Computed values

r²SCAN+rVV10 gives a neutral Si atom on C's site in clean diamond(001)-2×1 (1.01 nm² cell) (remark: includes a rearrangement of the surface; its electronic state is in doubt) a Bader charge of the Si atom in the top atomic layer of 1.65 e and a Bader charge of the Si atom (in the third atomic layer (under a dimer row)) of 3.05 e.